First-principles data

Formula & System & Theory & Remark & Bond distance R(O–Ru) [angstrom] & O(surface)-Si(adsorbate) bond distance [angstrom] \\
\hline
0.25 ML O(hcp)/Ru(0001)-(2×2) & surface O atom (bonded to Ru, and to Si of the adsorbate; 0.9 Å above the adsorbate-free surface's top heavy atom) beside reacted SiH3(NiPr2) (split into C6H14NSi (on O and Ru) and 3 × H (on Ru)), adsorbed at an areal density of 0.99/nm² & r2SCAN+rVV10 & other products may be lower & 2.08 & 1.61 \\